| Compound | Case | Functional | Remark | Result |
|---|---|---|---|---|
| low-density a-InGaZnO4 model with ρ = 5.53 g·cm⁻³ | O atom (bonded to 1 In, 2 Ga and 1 Zn; 2.67 Å from the defect) at an O vacancy (charge +2; the missing O was bonded to 2 In and 2 Ga; nearest metals In at 2.3 Å, Ga at 2.5 Å, In at 2.6 Å, Ga at 3.0 Å and Ga at 3.3 Å) | LAK on r²SCAN geometries | such values missed their lab check; a learned potential made the glass | quadrupole coupling C_Q of ¹⁷O 2.31 MHz |
| a-Si2N2O (1.7 NH2 nm⁻², 3.4 OH nm⁻², 3.4 NH nm⁻²) | etch step (*NH)(*O)SiF2 + HF(g) → (*O)SiF3···*NH2 (HF adding across the Si-N back bond; once the site has reacted with 1 HF), starting coordination of the Si site: 2 F at 1.58, 1.60 Å + 1 O at 1.62 Å + 1 N at 1.68 Å, A_cell = 1.18 nm² | r²SCAN+rVV10 | one patch of a glass that a learned potential made; one site of one small amorphous model; the surface is metastable, as it has a lower form | Hirshfeld charge of the reacting N atom (at the transition state) -0.27 e; Hirshfeld charge of the reacting F atom (at the transition state) -0.23 e; Hirshfeld charge of the reacting H atom (at the transition state) 0.10 e |
| TiN(100) (clean surface) | reaction Mo(NMe2)4 → C8H23MoN4* + H* (by C-H scission, on the surface's metal atoms; Mo(NMe2)4 = tetrakis(dimethylamido)molybdenum), 1.16 nm² periodic slab model | r²SCAN+rVV10 | crowded by its periodic images | C-H distance at the transition state (a bond that the reaction breaks) 1.37 Å; lower bound on the transition state's imaginary frequency 687 cm-1; zero-point correction to the transition-state energy (relative to the separated reactants) 0.02 eV |
| In-Ga-Zn oxide (amorphous, 3:1:2 metal atomic ratio) | O atom (of those within 4 Å) whose 1s level changes most at an O vacancy (charge +2) | r²SCAN with a full core hole | such values missed their lab check; a learned potential made the glass; some sites include a lasting rearrangement of the glass | onset of the O K-edge absorption (where the cross-section reaches 0.25 Mb, with 1 eV broadening, calibrated to ZnO's measured peak, mean over 16 sites) 531.68 eV; onset of the O K-edge absorption (where the cross-section reaches 0.25 Mb, with 1 eV broadening, calibrated to ZnO's measured peak, lowest of 16 sites) 530.54 eV; onset of the O K-edge absorption (where the cross-section reaches 0.25 Mb, with 1 eV broadening, calibrated to ZnO's measured peak, highest of 16 sites) 532.68 eV; scatter (1σ) of the onset of the O K-edge absorption (over 16 sites) 0.57 eV; centroid of the O K-edge absorption (over 528 to 548 eV, with 1 eV broadening, calibrated to ZnO's measured peak, mean over 16 sites) 538.42 eV; centroid of the O K-edge absorption (over 528 to 548 eV, with 1 eV broadening, calibrated to ZnO's measured peak, lowest of 16 sites) 537.82 eV |